Computed values

formula & symmetry & functional & result \\
\hline
TiTaNi4 & P4/mmm & r2SCAN & ⟨V_Bader⟩(Ti) 9.4 Å^3; ⟨V_Bader⟩(Ta) 12.8 Å^3; ⟨V_Bader⟩(Ni) 13.3 Å^3 \\
Yb5O4(SeO3)2Cl3 & C2/m & r2SCAN & mean atomic volume 16 Å³/atom \\
AgMg2NpO6 & R3 & r2SCAN & splitting of the top two valence bands 0.00 eV \\
Ca2ZnSi2 & C2/m & r2SCAN & occupation n_3d per Zn atom 9.9; occupied Zn 3d band centre relative to EF -7.88 eV; occupation n_3p per Si atom 3.9; occupied Si 3p band centre relative to EF -2.62 eV \\